DFT results

At the r²SCAN level, MgHfN$_{2}$ (space group I4$_{1}$/amd) shows a volume of 11.2 Å³ per atom.

According to GGA-PBEsol, LaIn$_{2}$BiTe$_{4}$ (space group P2/m) ((001)-plane biaxial strain: +2.4%) has a volume of 34.5 Å³ per atom.